[DFT (PBEsol)] Hg5SSe2Te2 (No. 8), bismuth replacing mercury (BiHg) (next to 3 Se and 1 Te), sublattice concentration 1/15: a = 7.702 Å, length of lattice vector b = 4.447 Å, c = 18.25 Å, mean dopant–neighbour distance over the 4 closest atoms = 2.890 Å, ΔV/V (per-atom volumes) = 2.182 %
[DFT (PBE)] HfZr3O8 (No. 38): a = 3.615 Å, length of lattice vector b = 7.227 Å, c = 10.54 Å
[DFT (PBE)] RbScO2 (P63/mmc), Ca substituting for Sc, under -4.5% of biaxial strain in the (0001) plane, 12.5% Ca: a = 3.137 Å, c = 13.15 Å, mean dopant–neighbour distance over the 6 closest atoms = 2.259 Å, ΔV/V (per-atom volumes) = 0.727 %
[DFT (PBE)] Ag3ClBr2 (No. 164), magnesium replacing silver (MgAg) (next to 3 Br and 3 Cl), sublattice concentration 1/12: a = 4.115 Å, c = 9.931 Å, mean dopant–neighbour distance over the 6 closest atoms = 2.672 Å, ΔV/V (per-atom volumes) = 1.303 %